DFT results

β-quartz germanium dioxide / MACE-MPA-0 (machine-learned potential) / energy of formation: -1.74 eV per atom [observed: GeO2 (hexagonal, P3121): formation enthalpy -558.35 kJ/mol (298 K)]
Al3Hf2C2N3 (Imm2) / GGA-PBE / energy of formation: -0.89 eV per atom
TiSb (titanium monoantimonide) (P63/mmc), initially wurtzite / GGA-PBEsol / energy of formation: -0.09 eV per atom [observed: formation enthalpy -140.6 kJ/mol, or -0.7286 eV/atom (combustion calorimetry)]
ZrO2 (zirconia) (C2/m) / SevenNet-l3i5 (machine-learned potential) / energy of formation: -3.29 eV per atom [observed: ZrO2 (phase not stated): formation enthalpy -1101 kJ/mol (298 K)]
Ga5AlN6 (gallium aluminum nitride) (Cm) / r²SCAN (remark: doubtful: it includes the strain energy of another functional's geometry) / energy of formation: -0.77 eV per atom
ordered SnCd0.5Hg0.5Te2 (Cm) / r²SCAN (remark: doubtful: it includes the strain energy of another functional's geometry) / energy of formation: -0.23 eV per atom
WC-type molybdenum mononitride (P-6m2) / optB88-vdW / energy of formation: -0.72 eV per atom [observed: MoN (phase not stated): formation enthalpy -70 kJ/mol]
WC (P63mc) / r²SCAN / energy of formation: 0.41 eV per atom [observed: WC (P-6m2): formation enthalpy -8.9 kcal/mol (298 K)]
Lu2PN (P4/mmm) / GGA-PBE / energy of formation: -1.33 eV per atom
Ti6BC3 (Amm2) / GGA-PBEsol / energy of formation: -0.60 eV per atom
WRuIr2O8 (Cmmm) / GGA-PBE / energy of formation: -1.18 eV per atom
Hf2MoSi6 (I4/mmm) / SCAN (remark: doubtful: it includes the strain energy of another functional's geometry) / energy of formation: -0.33 eV per atom
MgY2CrO6 (magnesium yttrium chromium oxide) (P21/c) / PBE+U / energy of formation: -3.26 eV per atom
Mn2RhGa intermetallic (P4/mmm) / PET-OMat-S (machine-learned potential) / energy of formation: -0.17 eV per atom
ordered Al0.25In0.75N (Cm) / GGA-PBE / energy of formation: -0.33 eV per atom
ordered Zn0.5Cd0.5Cu2O3 (Cm) / GGA-PBEsol / energy of formation: -0.63 eV per atom
BaVBi2 intermetallic (I4/mmm) / SevenNet-l3i5 (machine-learned potential) / energy of formation: -0.35 eV per atom
ordered Hf0.5Ti0.5SiO4 (Immm) / LAK / energy of formation: -3.12 eV per atom
Zn3As2O8 (C2/c) / vdW-DF2 (remark: doubtful: it includes the strain energy of another functional's geometry) / energy of formation: -1.35 eV per atom
SbGaPAs (Pmm2) / PET-MAD-S 1.6 (machine-learned potential) / energy of formation: 0.15 eV per atom
Ce2YO3 (cerium yttrium oxide) (P-3m1) / MS2 (remark: doubtful: it includes the strain energy of another functional's geometry) / energy of formation: -2.92 eV per atom
V2WMoS8 (Pmm2) / optB88-vdW / energy of formation: -1.11 eV per atom
SiC (silicon carbide) (P3m1) / LDA / energy of formation: 0.49 eV per atom [observed: SiC (phase not stated): formation enthalpy -65.3 kJ/mol (298 K)]
ordered In0.25Ga0.75Te (P3m1) / rVV10 / energy of formation: -0.31 eV per atom